## octalithium plumbate (Li8PbO6) in R-3
DFT-r2SCAN results
mean Bader effective charge Q_B of Li: 0.88 e
mean Bader effective charge Q_B of Pb: 2.02 e
mean Bader effective charge Q_B of O: -1.51 e

## Sr2O(CN2) in R-3m
DFT-r2SCAN results
valence-band separation E_v1 − E_v2: 0.00 eV

## HfCu2Al5 in I4/mmm
DFT-r2SCAN results
shortest Cu–Al distance: 2.51 Å
shortest Hf–Al distance: 2.86 Å

## Ba5Te4Se in Immm
r2SCAN+rVV10 results
V_zz at the Se nucleus: 2.09 ×10²¹ V/m²
electric field gradient asymmetry η at the selenium nucleus: 0.96

## CaNi in P63/mmc
r2SCAN+rVV10 results
K_0: 35 GPa

## NaTl3Cu4Te2O12 in C2/m
r2SCAN+U results
shortest Te–O distance: 1.88 Å
shortest Cu–O distance: 1.96 Å
shortest Na–O distance: 2.38 Å
shortest Tl–O distance: 2.60 Å

## MoPd4Pt in P2/m
DFT-r2SCAN results
remark: metallic, and in good metals electrons carry most of the heat
ratio of bulk modulus to shear modulus: 2.77
speed of longitudinal sound waves: 4.93 km s⁻¹
transverse elastic wave velocity v_t: 2.43 km s⁻¹
mean sound velocity v_m: 2.73 km s⁻¹
Debye characteristic temperature: 330 K
glass limit of κ_lat: 0.90 W/(m·K)

## KGeH3 in P21/m
DFT-r2SCAN results
m_e*: 0.62 m_e

## indium manganite (MnInO3) in P63cm
r2SCAN+U results
hydrostatic pressure coefficient of the energy gap: 7.6 meV/GPa
computed dE_g/d ln V: -1.39 eV
computed dE_g^dir/d ln V: -1.39 eV
logarithmic derivative of the magnetic moment with respect to volume: 0.33
incompressibility K: 184 GPa

## Sc3Ir2Pd in P4/mmm
DFT-r2SCAN results
imaginary dielectric function ε_2 (interband only) at 0.5 eV: 83
imaginary dielectric function ε_2 (interband only) at 0.75 eV: 48
imaginary dielectric function ε_2 (interband only) at 1 eV: 35
imaginary dielectric function ε_2 (interband only) at 1.25 eV: 34
imaginary dielectric function ε_2 (interband only) at 1.5 eV: 22
imaginary dielectric function ε_2 (interband only) at 2 eV: 11

## Zr6Al2P in P-62m
DFT-r2SCAN results
volume-normalized absorption cross section of a small nanosphere in water (400–700 nm): 18 μm²/μm³
volume-normalized absorption cross section of a small nanosphere in water (700–1350 nm): 4.7 μm²/μm³

## Sr3Zn4Ga2 in C2/m
DFT-r2SCAN results
ρλ product along the least favorable axis: 27.8 ×10⁻¹⁶ Ω m²

## BaZnSnF6 in P3
DFT-r2SCAN results
effective mass of holes in the a–b plane: 4.0 m_e
effective mass of holes in the c direction: 3.2 m_e

## BaSn3 in R-3m
DFT-r2SCAN results
Fermi-level density of states: 0.50 per eV per atom

## CaZn5Al7 in Imm2
DFT-r2SCAN results
volume-normalized absorption cross section of a small nanosphere in water (400–700 nm): 6.0 μm²/μm³
volume-normalized absorption cross section of a small nanosphere in water (700–1350 nm): 1.5 μm²/μm³

## scandium monoselenide (ScSe) in Cmcm
r2SCAN+rVV10 results
ρλ product along the least favorable axis: 68.9 ×10⁻¹⁶ Ω m²